Simulation summary

clean monoclinic HfO2(001) slab, surface Hf atom (bonded to 5 O, and to O of the adsorbate; 0.8 Å below the adsorbate-free surface's top heavy atom) beside intact adsorbed MeOH, adsorption density 0.95 nm⁻² by r2SCAN ΔSCF on r2SCAN+rVV10 geometries (remark: its lab check passed, but had no case like this; the surface is metastable, as it has a lower form; its calibration, in a metal, may not carry over; at best metastable, as a reacted form is lower; less sure for a transition metal in a compound) => Hf 4f7/2 binding energy (referenced to the vacuum level of the adsorbate-free surface, calibrated to one measured line) 22.23 eV